Simulation summary

compound & symmetry & system & functional & remark & electron affinity [eV] \\
\hline
Cs2NiH4 & I4/mmm & (100) surface, 6.1 Å film & PBEsol & - & 1.37 \\
LiBaGaP2 (1 0 0) surface & C2/m & 10.8-Å-thick slab & r2SCAN+D3(BJ) & - & 2.51 \\
NaRaIrH6 (1 1 0) surface & F-43m & 11.2-Å-thick slab & HISS+SOC & - & 1.08 \\
CdZn2Se3 (10-10) surface & P31m & 18.4-Å-thick slab & PBEsol & - & 4.26 \\
Bi2Sb4Se3Te6 & Cm & sheet, 2 layers & r2SCAN+D3(BJ)-ATM & doubtful & 4.46 \\
CaBi2O4 & R-3m & sheet, 1 layer & LDA & - & 1.90 \\
Cd3STe2 (11-20) surface & P3m1 & 8.9-Å-thick slab & WC & - & 3.88 \\
In3Al2P5 & Cm & (010) surface, 4.0 Å film & PBEsol & - & 3.76 \\
NaSO2Br (0 1 0) surface & P21/m & 8.2-Å-thick slab & r2SCAN & - & 4.85 \\
Tl2MnSnTe4 (1 0 0) surface & I-42m & 4.2-Å-thick slab & PBEsol & not the ground state & 4.63 \\
lanthanum yttriate (LaYO3) & R-3 & (0001) surface, 10.2-Å-thick slab & SG4 & - & 0.79 \\
BaAu2GeTe4 (0 1 0) surface & I222 & 4.0-Å-thick slab & HSE06 & - & 3.64 \\